DFT results

Formula & Functional & Result \\
\hline
CH3|Si6|H at +1.5% strain with 8.5×10¹² holes per cm² & our DFT code (LDA, charged gate) & Stark shift of the band gap -69 meV; gate voltage -0.166 V; capacitance equivalent thickness 1.75 nm \\
H–Ge1Si1–H (strain ε = −2.5%, electron concentration n_s = 2.2×10¹³ cm⁻²) & VASP (PBE, rigid bands) & Stark shift of the band gap 62 meV; gate voltage 3.07 V; capacitance equivalent thickness 1.63 nm \\
Br|Si2|Br with 12×10¹² electrons per cm² & VASP (PBE, rigid bands) & Stark shift of the band gap -8 meV; capacitance equivalent thickness 1.42 nm \\
Cl|Si4|H with 5.5×10¹² electrons per cm² & r2SCAN & Stark shift of the band gap 10 meV \\
CN/Si1Ge1/CN under 2% tensile strain with electron doping of 2×10¹³ cm⁻² & our DFT code (LDA, charged gate) & Stark shift of the band gap -26 meV \\